First-principles data

CaPdAl (P$\bar{6}$2m) by r2SCAN meta-GGA → reflection dip wavelength λ$_{dip}$ 400 nm, reflectance at the dip 38 %